First-principles data

Q: What does r²SCAN give for the (001) surface of Ba3Al2Si2 in Immm (remark: on (001), next to Ba and Si)?
A: The activation barrier E_a for dissociative adsorption of N₂(g) calculated with the r2SCAN functional is 0.60 eV.

Q: What does HSE06 give for ZnNiTe₃O₈ in C2, No. 5?
A: The magnetic moment per atom is 0.00 μB/atom.